DFT results

crystal & symmetry & case & theory & ionization potential [eV] \\
\hline
ferroelectric LiNbO3 & R3c & (11-20) surface, 10.3 Å film & r²SCAN+rVV10 & 7.30 \\